DFT results

gaseous GeCl2⁻, doublet, anion of: germanium dichloride; ωB97X-D3(BJ); distance from the germanium centre to a ligand chlorine atom: 2.314 angstrom; angle between two Ge–Cl bonds: 98 °
dried amorphous SiO2, with strained, exposed Si and 1.4 free OH per nm², Cl atom (bonded to Si of the surface) of reacted Si(nPr)Cl3 (split into C3H7Cl2Si (on O) and Cl (on Si)), coverage 0.69 per nm²; r2SCAN ΔSCF on r2SCAN+rVV10 geometries (remark: its lab check passed, but had no case like this; one small patch, and a learned potential made the glass; the surface is metastable, as it has a lower form; other products may be lower); Cl 2p3/2 BE (vs. E_vac of the adsorbate-free surface, one-point calibration to experiment): 206.06 eV
GaN (0001) face covered with adsorbed hydrogen, reaction GaCH3(g) + H* → GaH(CH3)* (insertion in a surface bond) at a surface Ga atom, 0.75 ML H coverage, 1.05 nm² surface cell; rev-vdW-DF2//r2SCAN+rVV10 (remark: not checked against measurements); forward reaction barrier from the adsorbed state: 1.39 eV; ETS − E(separated reactants): -0.70 eV
wurtzite Al0.67Sc0.33N containing 12.5 at.% yttrium relative to total cations, 0 GPa, Al26Sc16Y6N48 quasirandom supercell, single configuration; r²SCAN; c-axis longitudinal acoustic velocity with piezoelectric stiffening: 8.06 km s⁻¹
In-As hydrolysis step in acidic wet etching of InAs (modeled by the InCl2(H2O)-AsH2 cluster) with aqueous H3O⁺, hydrolytic pathway, 1 M etchant, 3 added explicit waters; LC-ωPBE-D3(BJ)/SMD//B3LYP-D4 (remark: this method missed its lab check; the change with temperature is unreliable; the metal has fewer neighbors than in many solids, so may react far more easily than its film; the metal may hold too few waters; ωB97M-V's barriers on metals are below measured ones); common logarithm of the transition-state theory (TST) rate per bond per second in 1 molar etchant at 80 °C: 2.2; common logarithm of the transition-state theory (TST) rate per bond per second in 1 molar etchant at 160 °C: 2.3
amorphous TiO2 with 4.1 OH/nm², reaction O-H* + Mo(NMe2)4 → O-Mo(NMe2)3* + HNMe2 (Mo(NMe2)4 = tetrakis(dimethylamido)molybdenum), 1.46 nm² periodic slab model; r2SCAN+rVV10 (remark: one patch of a glass that a learned potential made); Bader charge of the reacting O atom at the transition state: -1.20 e; Bader charge of the reacting H atom at the transition state: 0.59 e; Bader charge of the reacting Mo atom at the transition state: 2.01 e; Bader charge of the reacting N atom at the transition state: -1.18 e
defect complex V_In + 2 H near the heterointerface of an amorphous Al2O3 film on amorphous In3GaZn2O8, depth in a-In3GaZn2O8 = 2.3 Å, relative to interface 1; HSE (remark: one site in one model; one charge is only metastable; the glass itself may hold the carrier; this method missed its lab check); thermodynamic transition level ε(+1/0) relative to the valence band maximum of amorphous In3GaZn2O8: 2.44 eV
unimolecular decomposition of the free TaCl4Br cation to Cl + TaCl3Br⁺; ωB97M-V//ωB97X-D3(BJ) (remark: not checked against measurements); energy of dissociation at 0 K: 0.91 eV
rutile SnO2 (P42/mnm), Er on Sn's site, charge -1, no free-carrier scattering, 1e20 defects/cm³, averaged over directions; PBEsol (partly with r2SCAN force constants) + T-matrix and Boltzmann transport (remark: the same calculation in r2SCAN missed its lab check on dopants that give free carriers; the defect's scattering is probably a little low); relative reduction in κph (300 K): 22 %; defect contribution to the thermal resistivity at 300 K: 7.5 m K/kW
gaseous MoH2F2, name: difluorodihydridomolybdenum; binary-encounter-Bethe (BEB) theory on Hartree-Fock orbitals with an ωB97M-V threshold (remark: not checked against measurements; Hartree-Fock's electronic state may differ from DFT's; a ground state's spin is unsure); electron-impact ionization rate constant (Maxwellian EEDF, Te = 2 eV): 8.2e-17 m³/s; electron-impact ionization rate constant (Maxwellian EEDF, Te = 3 eV): 7.8e-16 m³/s; electron-impact ionization rate constant (Maxwellian EEDF, Te = 5 eV): 6.1e-15 m³/s; electron-impact ionization rate constant (Maxwellian EEDF, Te = 10 eV): 3.8e-14 m³/s
carbon (Fd-3m), shear displacement of 1/2[1-10] across the (111) slip plane, shuffle set, 2% biaxial tensile strain in the slip plane; LDA on r2SCAN geometries (remark: not checked against measurements); unstable stacking fault energy γ_usf with in-plane relaxation also allowed: 9175 mJ/m²
the reaction N2H4* + O* → NH2NH* + OH* on Ru(0001) precovered with 11.8 O per nm², 1.02 nm² cell; RPBE//rev-vdW-DF2 (remark: not checked against measurements); reaction energy with each species adsorbed separately: -0.10 eV